cubic Be4Te3O in P-43m by HSE (remark: without LO-TO splitting) -> top optical phonon 574 cm-1
Al3NP2 in P63mc, at 5 GPa by GGA-PBEsol (remark: without LO-TO splitting) -> top optical phonon 737 cm-1